Simulation summary

Q: What does HSE06+D3 give for C12H10Cl2HgN2O4 (space group P-1)?
A: The calculated electronic band gap is 3.7 eV.

Task: estimate the hybrid DFT (HSE06) result for LaSm5IrSe2 (space group Amm2, no. 38) (at the lattice parameters of LaLu5IrSe2).
Answer: calculated electronic band gap 0.0 eV

Task: estimate the hybrid DFT (HSE06) result for Rb2Cu2STe (space group Amm2, no. 38).
Answer: calculated electronic band gap 2.5 eV

Q: What does DFT (r2SCAN) give for ScBiS3 (space group R3c, no. 161) ((0001)-plane biaxial strain: +2%, cell clamped out of plane)?
A: The calculated electronic band gap is 2.0 eV.

Task: estimate the HSE06+D3 result for C2H5N11O2 (space group P-1) (at 3 GPa).
Answer: calculated electronic band gap 3.1 eV

Q: What does DFT (LDA) give for Ba3AsClBr2 (space group P4/mmm, no. 123)?
A: The calculated electronic band gap is 0.7 eV.

Task: estimate the DFT (r2SCAN) result for V3W (space group Immm).
Answer: calculated electronic band gap 0.0 eV

Task: estimate the hybrid DFT (HSE06) result for Cd4SnO5 (space group I4) (on the lattice of Cd4ZnO5).
Answer: calculated electronic band gap 1.6 eV

Task: estimate the SCAN0 result for C10H6In2F4N4 (space group C2/m, no. 12).
Answer: calculated electronic band gap 5.3 eV

Q: What does hybrid DFT (HSE06) give for SrZrSb2 (space group R-3m) (on the lattice of SrTiSb2)?
A: The calculated electronic band gap is 0.0 eV.

Task: estimate the hybrid DFT (HSE06) result for B2PAs (space group I-42d, no. 122) (+1.6% strain along [001], no Poisson relaxation).
Answer: calculated electronic band gap 1.8 eV

Task: estimate the optB88-vdW result for Ti2TaNbCo4Al4 (space group Cm, no. 8).
Answer: calculated electronic band gap 0.0 eV

Q: What does DD-PBE0 give for AlN (space group F-43m) (at 12 GPa)?
A: The calculated electronic band gap is 5.1 eV.
In experiments on AlN (zincblende, F-43m) at ambient pressure, the band gap is 5.4 eV (298 K).

Q: What does hybrid DFT (HSE06) give for RbKCu2C4 (space group P-4m2, no. 115) (under an applied pressure of 2 GPa)?
A: The calculated electronic band gap is 3.1 eV.

Task: estimate the hybrid DFT (HSE06) result for InGa4N4Sb (space group Cm, no. 8).
Answer: calculated electronic band gap 0.0 eV

Task: estimate the MS2 result for rhombohedral BiAlO3 (-1.2% uniaxial deformation along [11-20]).
Answer: calculated electronic band gap 3.0 eV